DFT results

Crystal	Case	Functional	Remark	Result
H_i near the a-HfO2/a-SiO2 interface	z = 4.0 Å into a-HfO2 (z = 0 at interface 2), nearest bonded atoms 1 O at q = +1 and 3 Hf at q = -1, ε_F = ε_VBM of a-HfO2, μ set by molecular H2	HISS	one site in one model; not checked against measurements	formation energy, charge state +1 -3.91 eV
W((CH3)3CN)(N(CH3)2) adsorbed on Si-terminated tetragonal WSi2(112)	-	rev-vdW-DF2	this method missed its lab check	energy of formation from W(s), CH4(g), NH3(g) and H2(g) 2.88 eV
adsorbed AlHBr on Al-terminated Al3Ta(110)	-	r2SCAN+rVV10//rev-vdW-DF2	the same calculation in rev-vdW-DF2 missed its lab check	formation energy relative to Al(s) and HBr(g) -1.82 eV
nitrogen incorporated in place of oxygen in an amorphous Ga-Zn-O network (Ga-to-Zn ratio of 1 to 2)	O site whose first shell was Zn at 1.90, 1.92, 1.95 and 2.04 Å, electron chemical potential at the CBM, atomic chemical potentials set by ½N2 and ½O2	HSE	a learned potential made the glass; not checked against measurements, and a related check on crystals missed; one site in one model	formation energy of the defect in the +1 charge state 6.38 eV; formation energy of the defect in the -1 charge state 3.64 eV
AlH(acac) adsorbed on Cu(111)	acac: acetylacetonate	r2SCAN+rVV10//rev-vdW-DF2	the same calculation in rev-vdW-DF2 missed its lab check	energy of formation from Al(s), CH4(g), H2O(g) and H2(g) 3.09 eV
CH3O adsorbed on Si/Ti-terminated C54-TiSi2(131) (axes a < b < c)	-	RPBE//rev-vdW-DF2	the same calculation in rev-vdW-DF2 missed its lab check	formation energy relative to CH4(g), H2O(g) and H2(g) -0.09 eV
Ni(cyclo[C(CHCH3)CHCHCHCH]) adsorbed on Si-terminated NiSi2(111)	-	r2SCAN+rVV10//rev-vdW-DF2	the same calculation in rev-vdW-DF2 missed its lab check; a bond is so stretched that an adsorbate may be little more than its pieces	formation energy referenced to solid Ni and gas-phase CH4 and H2 6.55 eV
Ir(111) with adsorbed PO	-	rev-vdW-DF2	this method missed its lab check	formation energy relative to H2O(g), PH3(g) and H2(g) -2.22 eV